First-principles data

Formula	Symmetry	System	Functional	Result
NbAsO4	P21/c	(100) facet	r2SCAN+rVV10	surface formation energy 0.27 J m⁻²
KTcO4	Pbcn	-	HSE06	computed band gap 4.75 eV